Computed values

A defect pair of a magnesium dopant on a silicon site and an oxygen vacancy defect (Mg_Si–v_O) in quartz (SiO2) [P3221, #154] (charge -1, spin 1/2, about C1 symmetry, nucleus: O with 2 Si at 1.61 Å, 1.61 Å from the atom with the most spin) was studied in r2SCAN on HSE06 geometries, where its CQ(¹⁷O) equals -5.26 MHz and its atomic spin population (Voronoi partitioning) equals 0.054 electrons.
Within HSE06, a lanthanum vacancy defect (v_La) in A-La2O3 (charge 0, spin 1/2, about C1 symmetry, nucleus: O with 1 O at 1.33 Å and 5 La at 2.78 to 2.91 Å, 1.33 Å from the atom with the most spin) (remark: a lower, rearranged state exists; the state is in doubt; the sign means little, as η is near 1) is found to have a CQ(¹⁷O) of -13.8 MHz and a nuclear quadrupole coupling asymmetry η of 0.97.
Within r2SCAN on HSE06 geometries, a defect pair of a fluorine dopant on an oxygen site and an oxygen vacancy defect (F_O–v_O) in HfZrO4 (hafnium zirconium oxide) [Pc, #7] (polar orthorhombic phase, Hf and Zr in alternate (001) planes, charge 0, spin 1/2, on the O site with 2 Hf and 1 Zr at a mean 2.11 Å and the O site with 2 Hf and 2 Zr at a mean 2.19 Å, about C1 symmetry, nucleus: O with 2 Hf at 2.03 to 2.13 Å and 1 Zr at 2.17 Å, 5.0 Å from the atom with the most spin) is found to have a CQ(¹⁷O) of 1.46 MHz and an atomic spin population (Voronoi partitioning) of 0.007 electrons.
A defect pair of an aluminum dopant on a hafnium site and an oxygen vacancy defect (Al_Hf–v_O) in monoclinic HfO2 (charge +2, spin 1/2, on the O site with 3 Hf at a mean 2.08 Å, about C1 symmetry, nucleus: O with 3 Hf at 2.06 to 2.15 Å, 2.73 Å from the atom with the most spin) was studied in r2SCAN on HSE06 geometries, where its CQ(¹⁷O) equals -0.99 MHz and its atomic spin population (Voronoi partitioning) equals 0.028 electrons.
A defect pair of the hydrogen interstitial and a native oxygen interstitial (H_i–O_i) in m-ZrO2 (charge 0, spin 1/2, about C1 symmetry, nucleus: O with 1 H at 0.97 Å and 3 Zr at 2.28 to 2.40 Å, part of the defect, 2.04 Å from the atom with the most spin) was studied in r2SCAN on HSE06 geometries (remark: this charge is never the stable one), where its CQ(¹⁷O) equals 4.58 MHz and its atomic spin population (Voronoi partitioning) equals 0.245 electrons.
Within r2SCAN on HSE06 geometries, a defect pair of an indium dopant on a zinc site and a zinc vacancy defect (In_Zn–v_Zn) in wurtzite ZnO [P63mc, #186] (charge +1, spin 1, about Cs symmetry, nucleus: O with 3 Zn at 1.91 to 1.94 Å, 3.56 Å from the atom with the most spin) is found to have a CQ(¹⁷O) of 2.22 MHz and an atomic spin population (Voronoi partitioning) of 0.080 electrons.
Within r2SCAN on HSE06 geometries, a defect pair of a native oxygen interstitial and a native oxygen interstitial (O_i–O_i) in alpha-Al2O3 (charge +2, spin 1, about C1 symmetry, nucleus: O with 1 O at 1.38 Å and 2 Al at 1.83 to 1.87 Å, 3.19 Å from the atom with the most spin) is found to have a CQ(¹⁷O) of -18.3 MHz and an atomic spin population (Voronoi partitioning) of 0.071 electrons.
Within r2SCAN on HSE06 geometries, a phosphorus dopant on an oxygen site (P_O) in β-Ga2O3 (charge +2, spin 1/2, on the O site with 3 Ga at a mean 1.91 Å, about C1 symmetry, nucleus: O with 3 Ga at 1.85 to 1.95 Å, 2.76 Å from the atom with the most spin) (remark: this charge is never the stable one) is found to have a CQ(¹⁷O) of 4.61 MHz and an atomic spin population (Voronoi partitioning) of 0.047 electrons.
Within HSE06, a defect pair of an aluminum dopant on a zinc site and a native oxygen interstitial (Al_Zn–O_i) in InGaZnO4 (indium gallium zinc oxide) [P2/m, #10] (Ga and Zn ordered in rows, charge 0, spin 1/2, about C1 symmetry, nucleus: O with 1 Al at 1.82 Å, 1 Ga at 1.82 Å, 1 O at 2.05 Å and 1 Zn at 2.24 Å, part of the defect, 2.05 Å from the atom with the most spin) (remark: this charge is never the stable one; the sign means little, as η is near 1) is found to have a CQ(¹⁷O) of -5.46 MHz and a nuclear quadrupole coupling asymmetry η of 0.98.
Within r2SCAN on HSE06 geometries, a copper dopant on a titanium site (Cu_Ti) in anatase TiO2 [I41/amd, #141] (charge +2, spin 5/2, about Cs symmetry, nucleus: O with 1 Cu at 1.96 Å and 2 Ti at 2.10 to 2.32 Å, 1.96 Å from the atom with the most spin) (remark: a lower, rearranged state exists) is found to have a CQ(¹⁷O) of -12.5 MHz and an atomic spin population (Voronoi partitioning) of 0.988 electrons.
Na on In's site in bixbyite In2O3 [Ia-3] (charge -1, spin 1/2, on the In site with 6 O at a mean 2.18 Å, about C1 symmetry, nucleus: O with 3 In at 2.16 to 2.40 Å and 1 Na at 2.48 Å, with the most spin) was studied in r2SCAN on HSE06 geometries (remark: this charge is never the stable one), where its CQ(¹⁷O) equals -11.8 MHz and its atomic spin population (Voronoi partitioning) equals 0.712 electrons.
Within r2SCAN on HSE06 geometries, a silicon vacancy defect (v_Si) in hafnon (HfSiO4) (charge 0, spin 1, about C1 symmetry, nucleus: O with 1 O at 1.21 Å and 2 Hf at 2.39 to 2.64 Å, 1.21 Å from the atom with the most spin) (remark: a lower, rearranged state exists; the state is in doubt) is found to have a CQ(¹⁷O) of -10.9 MHz and an atomic spin population (Voronoi partitioning) of 0.736 electrons.